DFT results

Formula; Symmetry; System; Theory; Remark; Result
Y5Ir2Pb; Fmmm; neutral Ir vacancy defect (Vac_Ir) (site 2 of 2), periodic cell with 32 atoms; HSE06; -; density of states within about 0.4 eV of the Fermi level 0.757 states/eV per atom
Au3Ag; Cmmm; Cu at the Ag position (Cu_Ag), substituted fraction x = 1/8; GAM; -; density of states within about 0.4 eV of the Fermi level 0.263 states/eV per atom
Sr2Cu3Ga4Ge; P-4m2; Sn at the Ge position (Sn_Ge), substituted fraction x = 1/4; BEEF-vdW; -; density of states within about 0.4 eV of the Fermi level 0.396 states/eV per atom
NiCuAl; I4mm; -; r²SCAN; -; density of states within about 0.4 eV of the Fermi level 0.441 states/eV per atom
HfAuIn; P-6m2; Ge substituting for In, 1 in 12; WC; doubtful; density of states within about 0.4 eV of the Fermi level 0.469 states/eV per atom
Ca2PtAu; Amm2; Cu at the Pt position (Cu_Pt), substituted fraction x = 1/6; r²SCAN; -; density of states within about 0.4 eV of the Fermi level 0.369 states/eV per atom
Y3O; R-3c; Cl at the O position (Cl_O), substituted fraction x = 1/8; LDA; -; density of states within about 0.4 eV of the Fermi level 1.111 states/eV per atom
SrRh4Si3; P4/mmm; neutral Sr vacancy defect (Vac_Sr), periodic cell with 32 atoms; r²SCAN; -; density of states within about 0.4 eV of the Fermi level 0.347 states/eV per atom
Sc2Au2Zn3; C2/m; -; r2SCAN-L; -; density of states within about 0.4 eV of the Fermi level 0.545 states/eV per atom
Nb4NiAs; P4/mcc; Ta at the Nb position (Ta_Nb), substituted fraction x = 1/16; r2SCAN+rVV10; -; density of states within about 0.4 eV of the Fermi level 0.794 states/eV per atom
Ti3Ag2; I4/mmm; Zn at the Ag position (Zn_Ag), substituted fraction x = 1/18; r2SCAN+SOC; doubtful: the cells may differ in a second way, such as a distortion that only some of them made, so their differences needn't come from the stated change; density of states within about 0.4 eV of the Fermi level 0.998 states/eV per atom
Y3GaN; Pm-3m; neutral Y vacancy defect (Vac_Y), periodic cell with 40 atoms; optB88-vdW; -; density of states within about 0.4 eV of the Fermi level 0.385 states/eV per atom
ScNi2Si; P63/mmc; neutral Si-on-Ni antisite (Si_Ni), periodic cell with 32 atoms; HSE12; -; density of states within about 0.4 eV of the Fermi level 0.238 states/eV per atom
HfWRuC; P-6m2; neutral Ru vacancy defect (Vac_Ru) (next to 6 Hf and 6 Ru), periodic cell with 32 atoms; vdW-DF-C09; -; density of states within about 0.4 eV of the Fermi level 0.572 states/eV per atom
Pt3Cu8; C2/m; -; GGA-PBEsol; -; density of states within about 0.4 eV of the Fermi level 0.385 states/eV per atom
Ta2W3Mo2; C2/m; neutral Mo-on-W antisite (8-fold site), 28-atom cell; r²SCAN; -; density of states within about 0.4 eV of the Fermi level 0.518 states/eV per atom
Ti6C2O; P42/mnm; B at the C position (B_C), doped with 25% boron; HSEsol; -; density of states within about 0.4 eV of the Fermi level 0.398 states/eV per atom
Co5Ag2Cu; P3m1; Au at the Ag position (Au_Ag) (next to 6 Ag and 6 Co), doped with 12.5% gold; GGA-PBEsol; -; "density of states within about 0.4 eV of the Fermi level 0.878 states/eV per atom; spin polarisation near the Fermi level -60.54 %; net spin moment of the cell 32.85 μB; largest spin moment on one atom 1.761 μB"
La2CuGa4Al3; P-4m2; neutral Al vacancy defect (Vac_Al) (5-fold site), periodic cell with 30 atoms; N12; doubtful: the average over energy may be far from the value at the Fermi level itself, and can even change the other way; density of states within about 0.4 eV of the Fermi level 0.359 states/eV per atom
PdZn5; P-62m; -; LDA; -; density of states within about 0.4 eV of the Fermi level 0.249 states/eV per atom
V5Cr; Cmmm; -; r²SCAN; -; density of states within about 0.4 eV of the Fermi level 1.309 states/eV per atom
Ba2PtSi; R3m; -; v2-sregTM; -; density of states within about 0.4 eV of the Fermi level 0.774 states/eV per atom
LaPd2Al3; P6/mmm; In at the Al position (In_Al), doped with 11.1% indium; BLYP; -; density of states within about 0.4 eV of the Fermi level 0.480 states/eV per atom
Mg6Y3ScCo4; Cm; -; HSEsol+SOC; -; density of states within about 0.4 eV of the Fermi level 0.415 states/eV per atom
La4PoTe3; Pm-3m; neutral Po vacancy defect (Vac_Po), periodic cell with 32 atoms; r²SCAN; -; density of states within about 0.4 eV of the Fermi level 0.734 states/eV per atom
MgPd4Zn3; P4/mmm; -; r²SCAN; -; density of states within about 0.4 eV of the Fermi level 0.249 states/eV per atom
Nb8Pd; I4/mmm; -; vdW-DF-cx; -; density of states within about 0.4 eV of the Fermi level 0.937 states/eV per atom
PdAuCu2Sn2; Imma; -; GGA-PBEsol; doubtful; density of states within about 0.4 eV of the Fermi level 0.348 states/eV per atom
Ir5Rh4Co; P4/mmm; Ag at the Ir position (Ag_Ir) (site 2 of 3), doped with 20% silver; PBEsol+SOC; -; "density of states within about 0.4 eV of the Fermi level 1.189 states/eV per atom; net spin moment of the cell 1.689 μB; largest spin moment on one atom 1.531 μB; largest orbital moment on one atom, in size 0.072 μB"
NiCo2O4; I41/amd; neutral O vacancy defect (Vac_O), periodic cell with 28 atoms; r²SCAN; -; "density of states within about 0.4 eV of the Fermi level 0.087 states/eV per atom; spin polarisation near the Fermi level -75.93 %; net spin moment of the cell 8 μB; largest spin moment on one atom 1.579 μB"
Au14CuGe; Amm2; neutral Ge-on-Au antisite (Ge_Au) (site 4 of 7), periodic cell with 32 atoms; r²SCAN; -; density of states within about 0.4 eV of the Fermi level 0.309 states/eV per atom
TaW3S4Se4; Imm2; -; r²SCAN; -; density of states within about 0.4 eV of the Fermi level 0.264 states/eV per atom